First-principles data

At the MACE-MPA-0 (machine-learned potential) level, W3Se4 (space group R-3) shows a formation energy per atom of -0.35 eV/atom.
At the RPA@r²SCAN level, SrMgO₂ (space group Cmcm, no. 63) shows a formation energy per atom of -2.93 eV/atom.
According to DFT-HSE06, SrMgSSe (space group R3m, no. 160) has a formation energy per atom of -1.81 eV/atom.
According to PET-MAD-S 1.6 (machine-learned potential), ZrSeTe (space group P2₁/m, no. 11) (remark: doubtful: it includes the strain energy of another functional's geometry) has a formation energy per atom of -1.32 eV/atom.
According to SevenNet-0+D3(BJ) (machine-learned potential), C₅H₁₀F₆N₂O₄Se₂ (space group P2₁/c, no. 14) has a formation energy per atom of -0.62 eV/atom.
According to WC, CdSiBr₆ (space group R-3, no. 148) has a formation energy per atom of -0.85 eV/atom.
According to LAK, HfSi₄C₃Ge₂ (space group Imm2, no. 44) (remark: doubtful: it includes the strain energy of another functional's geometry) has a formation energy per atom of 0.20 eV/atom.
At the DFT-r2SCAN level, Cr2Ir2CoNi (space group Pm) (remark: doubtful: a missing or small moment may come from starting with too little spin, or none) shows a formation energy per atom of 0.03 eV/atom.